We ran RPBE on rescaled r2SCAN geometries on H trapped at a vacancy of Ta in TaSi2 (space group P6222) (remark: not checked against measurements) and found that its log10 of the vacancies per host atom needed to trap half of the H (100 °C) is -8.3, its log10 of the vacancies per host atom needed to trap half of the H (400 °C) is -5.0 and its log10 of the vacancies per host atom needed to trap half of the H (800 °C) is -3.4.